First-principles data

AgCuF4 (I4/mcm, no. 140) by HSE06 → calculated minimum vertical gap between the valence and conduction bands 1.27 eV, calculated energy gap including spin-orbit interaction 1.15 eV